Calculated properties

| Formula | Space group | Method | Result |
|---|---|---|---|
| Ni3Cu3Te8 | No. 166 | r²SCAN | average Bader volume of Cu 15.6 Å³; average Bader volume of Ni 12.4 Å³; average Bader volume of Te 29.6 Å³ |
| Nb3NiSe6 | No. 182 | r²SCAN | DOS(EF) 0.34 per eV per atom |